Simulation summary

Task: estimate the PBEsol on r2SCAN geometries result for dissolved Ru in MoSi2 (I4/mmm) (rich limits set by the pure elements or spontaneous vacancies, ignoring other compounds) (remark: the same calculation in r2SCAN missed its lab check; may not be converged with the cell's size; this route is in doubt).
Answer: Mo-rich equilibrium activation enthalpy of diffusion via V_Mo, with its most stable site as the zero of energy 9.85 eV and equilibrium activation energy Q for diffusion via Mo vacancies in the Si-rich limit, measured from its lowest-energy site 8.04 eV

Q: What does r2SCAN give for Al on Ga's site next to N on O's site in InGaZnO4 (P2/m) (with its cations ordered, in its lowest form at each charge) (remark: the pair may not be bound; not checked against measurements)?
A: The lowest principal value of the elastic dipole tensor for q = -1, EF = E_VBM (positive = expansive) is -3.4 eV, the intermediate principal value of the force dipole tensor (elastic dipole, positive for dilation of the crystal) in the -1 charge state, EF at the valence band top is -2.6 eV and the largest eigenvalue of the defect force-dipole tensor at charge -1, with the Fermi level at the valence band edge (positive when the defect expands the lattice) is -0.7 eV.

Task: estimate the r2SCAN ΔSCF result for an In atom (neighbours O at 2.16, 2.20, 2.22, 2.23 and 2.23 Å; H at 1.90 Å; nearest metal In at 3.19 Å; 1.9 Å from the defect) at an O vacancy holding two H (charge 0; as two H on metals; the missing O was bonded to 4 In; nearest metals In at 2.1 Å, In at 2.1 Å, In at 2.3 Å, In at 2.5 Å and In at 3.5 Å) in amorphous InZnO_x (In/Zn = 1/1) (remark: not checked against measurements; a learned potential made the glass; includes a lasting rearrangement of the glass).
Answer: ΔBE(In 3d) relative to the In mean in the defect-free film 0.13 eV

Q: What does rev-vdW-DF2 give for CH3Cl(ads) on Al3Sc(111) with Al/Sc termination (remark: this method missed its lab check on binding energies)?
A: The Gibbs free energy change on adsorption (harmonic) at 200 °C and 10 Pa is 0.47 eV, the Gibbs free energy change on adsorption (harmonic) at 300 °C and 10 Pa is 0.68 eV and the Gibbs free energy change on adsorption (harmonic) at 400 °C and 10 Pa is 0.89 eV.

Task: estimate the LDA result for NaCl-type Ga0.75Sc0.25N with Gd substituting 4.17% of the cations (σ = 0, single SQS configuration, Ga34Sc12Gd2N48) (remark: not checked against measurements).
Answer: cell length a 4.293 Å

Q: What does binary-encounter-Bethe (BEB) theory on Hartree-Fock orbitals with an ωB97M-V threshold give for gaseous SbH2(NEtMe) (name: (ethylmethylamido)dihydridoantimony) (remark: not checked against measurements)?
A: The σ_ion (total, electron impact, 10 eV) is 0.502 Å², the σ_ion (total, electron impact, 12 eV) is 1.28 Å², the σ_ion (total, electron impact, 15 eV) is 2.92 Å², the σ_ion (total, electron impact, 20 eV) is 6.39 Å², the σ_ion (total, electron impact, 30 eV) is 11.4 Å² and the σ_ion (total, electron impact, 50 eV) is 15.2 Å².

Task: estimate the r2SCAN+rVV10 result for the reaction P-O + NH3 → P-NH2 + H-O of one molecule with one P-O bond in P-doped silica glass (PSG, atomic P/Si = 1/8, Si32P4O74 supercell) (after reaction at one typical site with bond length 1.55 Å, attacked P bound to 4 O, leaving O bound to 1 P and 1 Si with a bond angle of 147°) (remark: the glass is a bond-switching model).
Answer: net Bader charge of the phosphorus atom under attack 3.70 e, Bader charge q(O) of the leaving atom -1.46 e, net atomic charge of the molecule's N from Bader analysis -1.65 e and Bader charge on the transferred H atom 0.66 e

Task: estimate the HSE06 on r2SCAN geometries result for an In atom (with a share of the trapped electrons; neighbours O at 2.10, 2.25 and 2.25 Å; nearest metal Zn at 2.67 Å; 2.65 Å from the defect) at interstitial H (charge -1; as a hydroxyl; nearest metals Zn at 2.5 Å, In at 2.5 Å, In at 2.5 Å, In at 2.7 Å and Zn at 2.9 Å) in non-crystalline In–Ga–Zn oxide with [In]:[Ga]:[Zn] = 4:2:3 (remark: such values missed their lab check, which had only other elements; a learned potential made the glass; it may ionize in a larger cell; metals trap two of the electrons, and in HSE06 such forms are almost never as stable as charge +1).
Answer: C_Q(¹¹⁵In) -395 MHz and quadrupole asymmetry parameter η 0.73